Simulation summary

[PBEsol] SiO2: α-quartz with 1 C and 2 H added, in charge state +2, structure 6ff23d: E − E_start = -0.06 eV
[r²SCAN] HfO2: polar orthorhombic HfO2 with 2 Si and 2 H added, and 2 Hf removed, structure 58a71e: E − E_start = -2.95 eV
[PBEsol] Si: the Si(001) surface with 1 Br, 1 Cl, 1 Si and 1 H added, structure 6e0ccf: E − E_start = -0.75 eV
[PBEsol] BN: monolayer hexagonal BN with 1 Al and 4 C added, and 1 B removed, structure ac2d2f: E − E_start = 1.01 eV